Simulation summary

r2SCAN + T-matrix run on 4H-silicon carbide (space group P6_3mc, no. 186), iron-on-silicon substitution, 4H polytype, hexagonal (h) Si site, charge +1, 1 unpaired electron (remark: not checked against measurements; the defect's scattering is probably a little low; a charged defect's resonance can depend on the cell's size; leaves out scattering by the defect's spin or reorientation) finished: lowest resonant phonon-scattering frequency (sharp or broad, from the scattering phase shifts) = 6.5 THz